First-principles data

Crystal & Symmetry & System & Functional & Remark & Result \\
\hline
Ru-Ag-Ni compound Ru$_{2}$AgNi & P4mm & - & PBEsol & - & calculated bandgap energy 0.00 eV \\
gold tin antimonide Au$_{2}$SnSb & R$\bar{3}$m & under biaxial strain of +1.5% in the (11$\bar{2}$0) plane & PBEsol & without LO-TO splitting & highest Γ-point phonon frequency 124 cm^-1 \\